DFT results

harmonic transition-state theory on RPBE//rev-vdW-DF2 gives the reaction CH3CH2CHCH2* → CH3CHCHCH2* + H* on Ru(10-11) a log10 of the forward rate coefficient in s⁻¹ at 200 °C of 11.6, a log10 of the forward rate coefficient in s⁻¹ at 300 °C of 11.9, a log10 of the forward rate coefficient in s⁻¹ at 400 °C of 12.1, a log10 of the site-normalized backward rate constant in s⁻¹ at unit coverages, 300 °C of 7.8 and a log10 of the probability of reaction per surface impingement from the gas at 300 °C of -1.8.